DFT results

When calcite-type AlBO3 (R-3c) is calculated with BSE on r2SCAN, the linear dichroism of the O K edge is 2.73 Mb and the depth of the O K edge's first peak under the conduction band by the Bethe-Salpeter equation is 2.7 eV.
We ran r2SCAN+U on Fe₂Ti₂O₇ (C2/m) and found that its formation energy is -2.5 eV per atom.
We ran Boltzmann equation in PET-OMat, on a structure that the potential relaxed and DFT didn't on PbMn₂O₆ (P3̄1m) (temperature: 300) and found that its mean width of the phonons, as a share of their frequency, at 300 K by the Boltzmann equation in a learned potential is 0.90 %, its share of the lattice thermal conductivity that is tunnelling between modes at 300 K by the Boltzmann equation in a learned potential is 2.00 %, its share of the heat-carrying phonons' scattering that is by four-phonon collisions at 300 K by the Boltzmann equation in a learned potential is 4.0 % and its free path beyond which half of the heat is carried at 300 K by the Boltzmann equation in a learned potential is 62.8 nm.
We ran DFT-r2SCAN on Ti₃Co₅(111) surface (Cmmm) and found that its surface energy is 2.6 J/m².
When Sc₂MoO₆ (P4₂/mnm) is calculated with r2SCANh, the electronic permittivity is 5.20, the lowest optical vibration at Γ is 35 cm⁻¹ and the highest vibration at Γ, with the longitudinal shift is 852 cm⁻¹.
We ran DFT-HSE06 on Cd₆MnO₈ (Fm3̄m) and found that its theoretical band gap is 1.7 eV.
When MgSn₂Sb₂ (Cmc2₁) is calculated with r2SCAN+rVV10, the width of the hyperbolic range of photon energy is 0.00 eV, the chroma C* is 2, the lightness L* is 85, the redness a* is -1, the yellowness b* is -2 and the least plasma energy over polarisations is 1.79 eV.
We ran DFT-r2SCAN on ScAlCO (R3̄m) and found that its net magnetic moment is 0.0 μB per atom.
When BaW2O6 (Cmcm) is calculated with r2SCANh, the volume is 14 Å³ per atom.
When C49-TiSi₂ is calculated with phonons alone in r2SCAN, at 300 K, the mean free path of electrons at 300 K in r2SCAN, with any correction for spin-orbit coupling is 14.2 nm and the phonon-limited resistivity at 300 K in r2SCAN, with any correction for spin-orbit coupling is 17.04 μΩ cm.
We ran DFT-r2SCAN on Tc₂Si (Pnma) and found that its shear modulus is 89 GPa and its Young's modulus is 238 GPa.
We ran DFT-r2SCAN on LuPdSn (P-62m) and found that its bulk modulus is 105 GPa.